r2SCAN gives a neutral Sn vacancy defect in SnFe6Sc12 in Im-3 (Sn-rich chemical potentials) an energy of formation of 4.11 eV.

r2SCAN gives a neutral O vacancy defect in pyrochlore-type Sc2Si2O7 (48f site at (0.43, 0.12, 0.12), O-rich conditions) an energy of formation of 6.83 eV.

r²SCAN+rVV10 predicts that a neutral F vacancy in ZrSnF6 in P2/c (site 4g at 0.31 0.17 0.81, F-rich) has an energy of formation of 5.61 eV.

r2SCAN gives a neutral Y vacancy defect in RhYGe2 in Immm (4i, frac. coords. 0 0 0.21, μ_Y at the Y-rich limit) an energy of formation of 4.13 eV.

r2SCAN predicts that a neutral S vacancy defect in CoBaOS in Cmcm (S-rich chemical potentials) has an energy of formation of 4.08 eV.

r²SCAN+rVV10 predicts that a neutral Sr vacancy defect in SrAs3 in C2/m (Sr-rich chemical potentials) has an energy of formation of 3.89 eV.

r2SCAN gives a neutral Y vacancy defect in NbYSr2O6 in P2_1/c (Y-rich chemical potentials) an energy of formation of 12.64 eV.

r2SCAN predicts that a neutral Sr vacancy defect in SrS2C2N2 in C2/c (Sr-rich chemical potentials) has an energy of formation of 9.03 eV.

r²SCAN+rVV10 predicts that a neutral Ge vacancy defect in Bi2Ge3Te6 in R3m (lattice site 3a (0 0 0.73), μ_Ge at the Ge-rich limit) has an energy of formation of -0.16 eV.

r²SCAN+rVV10 gives a neutral O vacancy defect in AgNbO7Se2 in Cmcm (8g (0.15, 0.04, 0.25), oxygen-rich growth) an energy of formation of 2.27 eV.

r2SCAN predicts that a neutral Sr vacancy defect in rock-salt SrO (Sr-rich chemical potentials) has an energy of formation of 8.19 eV.

r²SCAN+rVV10 gives a neutral Cs vacancy defect in Cs2SiP2 in Ibam (Cs-rich chemical potentials) an energy of formation of 1.97 eV.

r2SCAN predicts that a neutral Ba vacancy defect in Ba3Si2B6O16 in P-1 (lattice site 1a (0 0 0), μ_Ba at the Ba-rich limit) has an energy of formation of 10.82 eV.

r2SCAN predicts that a neutral O vacancy in Ba2MgUO6 in Fm-3m (O-rich) has an energy of formation of 4.69 eV.

r2SCAN gives a neutral Sc vacancy defect in Au2Sc in I4/mmm (Sc-rich chemical potentials) an energy of formation of 3.77 eV.

r2SCAN predicts that a neutral La vacancy defect in La2O6S in C2/c (La-rich chemical potentials) has an energy of formation of 13.39 eV.

r²SCAN+U predicts that a neutral Mn vacancy defect in Mn5Sr5O13 in P4/m (4k site at (0.1, 0.69, 0.5), Mn-rich conditions) has an energy of formation of 5.76 eV.

r²SCAN+rVV10 gives a neutral Sb vacancy defect in Sb2Se3 in C2/m (4i, frac. coords. 0.11 0 0.45, μ_Sb at the Sb-rich limit) an energy of formation of 1.89 eV.

r²SCAN+rVV10 predicts that a neutral Se vacancy defect in Zn4TeSe3 in R3m (lattice site 3a (0 0 0.06), μ_Se at the Se-rich limit) has an energy of formation of 3.88 eV.

r2SCAN gives a neutral Sr vacancy defect in Sr3BaO4 in Cmmm (4f position, fractional coordinates 0.25, 0.25, 0.5, Sr-rich chemical potential) an energy of formation of 7.44 eV.

r2SCAN gives a neutral In vacancy defect in InAg2Mg in Fm-3m (In-rich chemical potentials) (remark: ends as Ag on In's site beside a vacancy of Ag) an energy of formation of 0.30 eV.

r2SCAN gives a neutral Al vacancy in YAl7N8 in Cm (site 2a at 0.51 0 0.02, Al-rich) an energy of formation of 7.39 eV.

r2SCAN predicts that a neutral In vacancy defect in InTi2C MAX phase (In-rich chemical potentials) has an energy of formation of 2.43 eV.

r2SCAN gives a neutral Ca vacancy defect in Al6Ca10Ge9 in R-3m (Wyck. 18h, x/a = 0.1, y/b = 0.9, z/c = 0.25, Ca-rich chemical potentials) an energy of formation of 1.92 eV.